DFT results

Formula & Symmetry & Case & Theory & Result \\
\hline
SnSi5 (tin silicide) & C2/m, #12 & - & DFT-PBEsol & calculated smallest valence-to-conduction band gap at the same k-point 0.281 eV \\
MgCdSi2P4 & I-4, #82 & - & BEEF-vdW & calculated smallest valence-to-conduction band gap at the same k-point 1.709 eV \\
MgZn3S2Te2 & C2, #5 & +0.8% uniaxial strain along [100] & DFT-HSE06 & calculated smallest valence-to-conduction band gap at the same k-point 2.618 eV; elastic strain energy 0.275 meV/atom; uniaxial stress (tension positive) 0.444 GPa \\
BaHfAs2O8 & C2/m, #12 & at 4 GPa & DFT-HSE06 & calculated smallest valence-to-conduction band gap at the same k-point 6.075 eV \\